DFT results

* ordered In₀.₅Al₀.₅P₀.₅As₀.₅ (P3m1), shear strain of +4.5% between the [1-100] and [0001] directions: r2SCAN meta-GGA static dielectric constant ε_0 11.4